Computed values

interstitial O at the metastable form of the coincidence interface of C54 TiSi2(001) with N-terminated TiN(111), 1.38 nm² per solute atom, 7:19 coincidence of surface unit cells, 4.2° in-plane rotation, strain in TiN of -3.1% and -3.6%, a-axis shortest and c-axis longest / r2SCAN meta-GGA (remark: not checked against measurements; an idealized interface, with no sites tried inside the TiN; the clean interface may be only metastable; the fracture surfaces are metastable; the host has moments that may be an artifact; the conductor would break within itself first) / E$_{seg}$^FS, interstitial solute from bulk TiSi$_{2}$ to the TiSi$_{2}$ fracture surface (negative = bound) -5.04 eV